Task: estimate the DFT-PBE result for the (010) surface of beta-TaNO (space group P21/c) (5.1 Å film).
Answer: mean nearest-neighbour distance 1.928 Å, geometric slab thickness excluding atomic radii 3.956 Å and min. internuclear distance 1.879 Å

Task: estimate the DFT-PBEsol result for the (11-20) surface of In3Al2P5 (space group R3m) (6.1 Å film).
Answer: mean nearest-neighbour distance 2.432 Å, geometric slab thickness excluding atomic radii 4.679 Å and min. internuclear distance 2.318 Å

Task: estimate the DFT-PBEsol result for the (11-20) facet of NOScV (space group #160) (6.0 Å thick layer) (remark: doubtful).
Answer: mean nearest-neighbour distance 1.968 Å, geometric slab thickness excluding atomic radii 4.644 Å and min. internuclear distance 1.880 Å

Task: estimate the DFT-PBEsol result for the (11-20) facet of Ga2Te3 (gallium sesquitelluride) (space group #166) (6.1 Å thick layer).
Answer: mean nearest-neighbour distance 2.711 Å, geometric slab thickness excluding atomic radii 4.357 Å and min. internuclear distance 2.636 Å

Q: What does DFT-PBE give for a (110) film of AuInSn (about 9 Å thick, with Bi for the outermost In)?
A: The mean nearest-neighbour distance is 2.908 Å, the out-of-plane distance between the outermost atoms is 7.306 Å and the distance from a substituted site to the nearest host atom in the film is 2.928 Å.

Q: What does DFT-PBEsol give for the (11-20) facet of Al2AsIn3Sb4 (space group #160) (6.7 Å thick layer)?
A: The mean nearest-neighbour distance is 2.675 Å, the geometric slab thickness excluding atomic radii is 5.216 Å and the min. internuclear distance is 2.477 Å.

Q: What does DFT-PBEsol give for the (0001) facet of intermetallic HfZr3 (space group #194) (5.1 Å thick layer)?
A: The mean nearest-neighbour distance is 2.916 Å, the geometric slab thickness excluding atomic radii is 2.316 Å and the min. internuclear distance is 2.916 Å.

Q: What does DFT-r2SCAN give for the (100) facet of In2GaSb3 (indium gallium antimonide) (space group #44) (4.5 Å thick layer)?
A: The mean nearest-neighbour distance is 2.682 Å, the geometric slab thickness excluding atomic radii is 2.897 Å and the min. internuclear distance is 2.606 Å.

Task: estimate the DFT-PBEsol result for the (010) facet of Ge2Si2TaW (space group #38) (4.6 Å thick layer).
Answer: mean nearest-neighbour distance 2.574 Å, geometric slab thickness excluding atomic radii 3.080 Å and min. internuclear distance 2.522 Å

Q: What does DFT-PBEsol give for the (001) facet of intermetallic AuCuSn2 (space group #58) (4.3 Å thick layer)?
A: The mean nearest-neighbour distance is 2.637 Å, the geometric slab thickness excluding atomic radii is 2.354 Å and the min. internuclear distance is 2.612 Å.

Task: estimate the DFT-PBEsol result for the (110) surface of beta-brass (CuZn) (space group Pm-3m) (8.2 Å film).
Answer: mean nearest-neighbour distance 2.521 Å, geometric slab thickness excluding atomic radii 6.538 Å and min. internuclear distance 2.511 Å

Q: What does DFT-PBE give for the (100) surface of NbReSi4 (space group C2/m) (15.8 Å film)?
A: The mean nearest-neighbour distance is 2.547 Å, the geometric slab thickness excluding atomic radii is 14.80 Å and the min. internuclear distance is 2.406 Å.

Task: estimate the DFT-PBEsol result for the (110) facet of CsCl-type RuZr (13.7 Å thick layer).
Answer: mean nearest-neighbour distance 2.738 Å, geometric slab thickness excluding atomic radii 11.51 Å and min. internuclear distance 2.623 Å

Task: estimate the DFT-r2SCAN result for the (010) facet of TiCoSi4 (titanium cobalt silicide) (space group #38) (5.2 Å thick layer).
Answer: mean nearest-neighbour distance 2.373 Å and min. internuclear distance 2.273 Å

Q: What does r2SCAN+D3(BJ) give for a 2D slab of B4N3P (space group #166) (2 layers thick)?
A: The mean nearest-neighbour distance is 1.509 Å, the out-of-plane distance between the outermost atoms is 5.517 Å and the mean layer spacing is 3.588 Å.

Q: What does DFT-PBEsol give for the (100) facet of intermetallic AgCuIn4 (space group #97) (6.8 Å thick layer)?
A: The mean nearest-neighbour distance is 2.720 Å, the geometric slab thickness excluding atomic radii is 5.490 Å and the min. internuclear distance is 2.692 Å.

Q: What does DFT-PBEsol give for the (11-20) facet of layered α-lithium metaaluminate (9.8 Å thick layer)?
A: The mean nearest-neighbour distance is 1.891 Å, the geometric slab thickness excluding atomic radii is 8.433 Å and the min. internuclear distance is 1.768 Å.

Q: What does DFT-PBEsol give for a (100) film of CoCu4 (about 7 Å thick ({211} on the underlying cubic axes), with Ru for the outermost Cu)?
A: The mean nearest-neighbour distance is 2.413 Å, the out-of-plane distance between the outermost atoms is 6.573 Å and the distance from a substituted site to the nearest host atom in the film is 2.333 Å.

Q: What does DFT-PBEsol give for the (110) facet of zinc-blende cadmium(II) selenide (6.5 Å thick layer)?
A: The mean nearest-neighbour distance is 2.593 Å, the geometric slab thickness excluding atomic radii is 4.650 Å and the min. internuclear distance is 2.576 Å.

Q: What does DFT-PBEsol give for the (100) facet of YSc4N5 (yttrium scandium nitride) (space group #12) (4.6 Å thick layer)?
A: The mean nearest-neighbour distance is 2.021 Å, the geometric slab thickness excluding atomic radii is 3.220 Å and the min. internuclear distance is 1.984 Å.

Q: What does DFT-PBE give for the (100) facet of MoRuN2 (molybdenum ruthenium nitride) (space group #58) (4.9 Å thick layer)?
A: The mean nearest-neighbour distance is 2.070 Å, the geometric slab thickness excluding atomic radii is 3.684 Å and the min. internuclear distance is 2.066 Å.

Task: estimate the DFT-PBEsol result for a (0001) slab of VSi2 (vanadium disilicide) (approx. thickness 11 Å, Mo instead of the outermost V) (remark: doubtful).
Answer: mean nearest-neighbour distance 2.476 Å, out-of-plane distance between the outermost atoms 8.645 Å and distance from a substituted site to the nearest host atom in the film 2.436 Å

Q: What does DFT-PBEsol give for the (010) facet of FeB-type lanthanum monosilicide (space group #62) (7.9 Å thick layer)?
A: The mean nearest-neighbour distance is 2.743 Å, the geometric slab thickness excluding atomic radii is 6.117 Å and the min. internuclear distance is 2.371 Å.

Q: What does DFT-r2SCAN give for the (110) facet of AgTaS3 (silver tantalum sulfide) (space group #63) (6.5 Å thick layer)?
A: The mean nearest-neighbour distance is 2.409 Å, the geometric slab thickness excluding atomic radii is 6.052 Å and the min. internuclear distance is 2.275 Å.

Q: What does DFT-PBE give for the (110) facet of inverse Heusler CoMn2Si (space group #216) (7.9 Å thick layer) (remark: doubtful)?
A: The mean nearest-neighbour distance is 2.374 Å, the geometric slab thickness excluding atomic radii is 6.301 Å and the min. internuclear distance is 2.329 Å.

Q: What does DFT-PBE give for the (100) surface of tetragonal SrTiO3 (space group I4/mcm) (5.6 Å film)?
A: The mean nearest-neighbour distance is 1.977 Å, the geometric slab thickness excluding atomic radii is 4.718 Å and the min. internuclear distance is 1.782 Å.

Q: What does rev-vdW-DF2 give for a 2D slab of molybdic oxide-II (space group #11) (1-layer slab)?
A: The mean nearest-neighbour distance is 1.769 Å, the out-of-plane distance between the outermost atoms is 6.320 Å, the unit-cell parameter a is 3.688 Å and the length of lattice vector b is 3.877 Å.

Q: What does DFT-PBEsol give for a (110) slab of Co (cobalt metal) (approx. thickness 9 Å, Cu instead of the outermost Co)?
A: The mean nearest-neighbour distance is 2.428 Å, the out-of-plane distance between the outermost atoms is 7.384 Å and the distance from a substituted site to the nearest host atom in the film is 2.473 Å.

Q: What does DFT-PBE give for the (10-10) facet of intermetallic Mg3Cd (space group #194) (10.9 Å thick layer)?
A: The mean nearest-neighbour distance is 3.076 Å, the geometric slab thickness excluding atomic radii is 8.886 Å and the min. internuclear distance is 3.073 Å.

Task: estimate the DFT-PBE result for the (110) facet of PbGe (lead germanide) (space group #216) (9.1 Å thick layer).
Answer: mean nearest-neighbour distance 2.785 Å, geometric slab thickness excluding atomic radii 7.586 Å and min. internuclear distance 2.762 Å

Task: estimate the DFT-PBE result for the (100) surface of Hf2VC3 (space group C2/m) (20.3 Å film).
Answer: mean nearest-neighbour distance 2.170 Å, geometric slab thickness excluding atomic radii 18.14 Å and min. internuclear distance 1.958 Å

Task: estimate the DFT (LDA) result for a (111) slab of intermetallic Mg3Lu (approx. thickness 10 Å, Li instead of the outermost Lu).
Answer: mean nearest-neighbour distance 3.053 Å, out-of-plane distance between the outermost atoms 7.675 Å and distance from a substituted site to the nearest host atom in the film 2.970 Å